DFT results

Within PBEsol, the (0001) facet of hexagonal Mg3Hf3Zr [P6_3/m] (9.9 Å film) is found to have a density of states within about 0.2 eV of the Fermi energy of 0.967 states/eV per atom.
Within rev-vdW-DF2, a two-dimensional crystal of monoclinic MoReS3Se [P2/m] (4 layers) is found to have a density of states within about 0.2 eV of the Fermi energy of 0.508 states/eV per atom.